Simulation summary

Within WC, a 2D sheet of Cd2PbBr6 is found to have a CBM depth below vacuum of 3.70 eV. CaZrAl2Pb2 (space group I4mm, No. 107) was studied in DFT-LDA, where its elastic modulus C11 equals 116.9 GPa, its elastic modulus C12 equals 63.86 GPa, its elastic modulus C13 equals 35.96 GPa, its elastic modulus C33 equals 113.0 GPa and its elastic modulus C44 equals -5.93 GPa. Within DFT-LDA, a V_Sr⁰ center (site 1 of 2) in ordered Sr0.6Ca0.4O (space group C2/m, No. 12) (30-site supercell) is found to have a computed largest E_g near the Fermi energy of 3.607 eV and a computed gap between the highest occupied and lowest unoccupied levels of 0.000 eV. A V_C⁰ center in 2H-SiC (space group P63mc, No. 186) ((0001) biaxial strain ε = +1.5%, 36-atom cell, C-rich limit) was studied in revPBE+D3 (remark: doubtful: it includes the strain energy of another functional's geometry), where its ΔE_f equals 4.94 eV. NaZnP (100) (space group P4/nmm, No. 129) (slab thickness = 8.0 Å) was studied in PBE+D3, where its computed band gap equals 0.79 eV. Within PBE+D3(BJ), a 2D sheet of PtPI (space group P3m1, No. 156) (1 monolayer) is found to have a cleavage energy E_cl of 0.71 J/m2. Within DFT (PBE), Al8AsP3Sb4 (space group I-4m2, No. 119) is found to have a cell volume per atom of 25.7 Å³ per atom. Within PET-OMAD-S (machine-learned potential), Mo3InTe3 (space group P63/m) is found to have a cell volume per atom of 24.7 Å³ per atom. Within DFT (PBE), InAl2AsSb2 (11-20) (space group P3m1, No. 156) (slab thickness = 4.4 Å) is found to have a nearest-neighbor distance averaged over all atoms of 2.583 angstrom, a slab thickness between the outermost nuclei of 3.232 angstrom and a minimum interatomic distance of 2.426 angstrom. A (11-20) slab of KBiS2 (t ≈ 10 Å, outermost K atoms replaced with Rb) was studied in HSE06@PBE, where its CBM depth below vacuum equals 2.71 eV. A (110) slab of FeAl (t ≈ 8 Å, outermost Al atoms replaced with V) was studied in DFT (PBE) (remark: doubtful), where its computed band gap equals 0.00 eV. A V_N⁰ center in Mg2AlN2I (space group I-4m2, No. 119) (30-site supercell) was studied in r2SCAN meta-GGA, where its average displacement of first-nearest-neighbor atoms away from the defect site equals 0.067 angstrom and its maximum host-atom displacement equals 0.213 angstrom. SnHfGe2O8 (space group P2, No. 3) was studied in DFT (PBEsol), where its electron effective mass equals 0.29 m0. The (11-20) surface of ZnSnCTe (space group R3m) (7.6 Å film) was studied in DFT (PBEsol), where its valence band maximum below the vacuum level equals 4.84 eV. The (001) surface of rock-salt ZrN (space group Fm-3m) (18.2 Å film) was studied in DFT (PBE), where its electron work function equals 2.23 eV. As measured, ZrN (Fm-3m) has a work function of 3.9 eV. Within Tersoff (force field), GaAs (110) (slab thickness = 12.1 Å) is found to have a surface energy per unit area of 0.92 J/m2. In experiments on it, the surface energy is 0.73 J/m² (single crystal, (110) face, indentation bend fracture). A Cd_Te⁰ center in ordered CdTe0.5Se0.5 (space group C222, No. 21) (-3.6% biaxial strain in the (110) plane (cubic {100}), 32-atom supercell) was studied in r2SCANh+D4, where its computed largest E_g near the Fermi energy equals 1.462 eV and its computed gap between the highest occupied and lowest unoccupied levels equals 1.462 eV. A neutral Al vacancy in PtCuAl4 (space group I422) (24-atom cell) was studied in DFT (PBEsol), where its density of states within about 0.4 eV of the Fermi energy equals 0.380 states/eV per atom. A neutral O vacancy (next to 1 Ru and 2 Ti) in TiRuO4 (space group P-421m) (24-atom cell) was studied in AM05, where its density of states within about 0.4 eV of the Fermi energy equals 0.451 states/eV per atom. Within r2SCAN meta-GGA, TiZrCN (space group P4/mmm, No. 123) is found to have a density of states within about 0.4 eV of the Fermi energy of 0.317 states/eV per atom. Pd3Li (111) (space group Pm-3m, No. 221) (slab thickness = 9.0 Å) was studied in r2SCAN meta-GGA, where its density of states within about 0.2 eV of the Fermi energy equals 1.083 states/eV per atom. Within GFN1-xTB (tight binding), Si2C (space group Imm2, No. 44) is found to have a density of states within about 0.4 eV of the Fermi energy of 0.050 states/eV per atom. A Se_Br center in CuBrI (space group P-4m2, No. 115) (substituted fraction x = 1/8) was studied in PET-OMat-S (machine-learned potential) (remark: doubtful: it includes the strain energy of another functional's geometry), where its substitutional energy equals 1.33 eV. Within DFT (PBE), NbMnGe4 (space group C2/m) is found to have a density of states within about 0.2 eV of the Fermi energy of 0.466 states/eV per atom, a spin polarization P close to the Fermi level of 10.19 % and a maximum local spin moment of 1.932 μB.